| Crystal | Symmetry | System | Theory | Remark | Result |
|---|---|---|---|---|---|
| HfNb2Sn | P21/m | (010) surface, 5.4 Å film | SCAN+rVV10 | - | work function φ 3.98 eV |
| ZrGa2Al3 (001) surface | #15 | film 11.7 angstroms in thickness | DFT (LDA) | - | electronic DOS in a window of about ±0.2 eV centered on the Fermi energy 0.348 states/eV per atom |
| HfNbN | #129 | - | DFT (r2SCAN) | - | cell volume per atom 14.1 A^3/atom |
| NbSi2C3 | #44 | - | PBEsol+DMFT | - | largest paramagnetic-state d-shell local moment at long times 0.194 μ_B; highest instantaneous on-site magnetic moment of the d electrons 1.654 μ_B; mass enhancement m*/m 1.125 |
| MgHf4In5 (101) surface | #123 | film 12.2 angstroms in thickness | HISS | - | computed band gap 0.00 eV |
| ZrTiPd | #123 | - | OFR2 | - | electronic DOS in a window of about ±0.2 eV centered on the Fermi energy 0.739 states/eV per atom |
| orthorhombic antiperovskite Sr3SiO (100) surface | - | film 7.1 angstroms in thickness | r²SCAN+rVV10 | - | electron affinity 1.81 eV |
| V8AlGe2 (100) surface | #12 | film 10.8 angstroms in thickness | DFT (r2SCAN) | - | electronic DOS in a window of about ±0.2 eV centered on the Fermi energy 0.760 states/eV per atom |
| Rh3GeBi2 (100) surface | #36 | film 11.6 angstroms in thickness | MS-PBEl | - | electronic DOS in a window of about ±0.2 eV centered on the Fermi energy 0.656 states/eV per atom |
| LuTi2Ir2 | #69 | - | hybrid DFT (HSE06) | - | electronic DOS in a window of about ±0.4 eV centered on the Fermi energy 0.659 states/eV per atom |
| MoCo2Al | #225 | neutral antisite Al on the Co sublattice, 32-atom supercell | DFT (PBEsol) | - | electronic DOS in a window of about ±0.4 eV centered on the Fermi energy 1.090 states/eV per atom; spin polarisation in the vicinity of the Fermi level -12.38 %; total magnetization of the cell 17.51 μ_B; largest on-site spin moment 1.030 μ_B |
| Y3RhPd2In2Sn | #38 | - | OFR2 | - | electronic DOS in a window of about ±0.2 eV centered on the Fermi energy 0.687 states/eV per atom |
| BaAuSn (11-20) surface | #194 | film 4.7 angstroms in thickness | hybrid DFT (HSE06) | - | work function φ 3.58 eV |
| Sr6RhGa2 | P-62m | (10-10) surface, 7.6 Å film | DFT (r2SCAN) | - | specific surface energy 0.52 J/m² |
| Ti5RhPd4 | P4/mmm | V substituting for Ti (site 1 of 3), 1 in 20 | DFT (PBEsol) | - | substitutional energy 0.82 eV |
| Sr3Au2Al7 | #12 | In atom occupying an Al lattice site (7-fold site), substitution level 1/21 | hybrid DFT (HSE06) | doubtful: it includes the strain energy of another functional's geometry | substitutional energy 0.03 eV |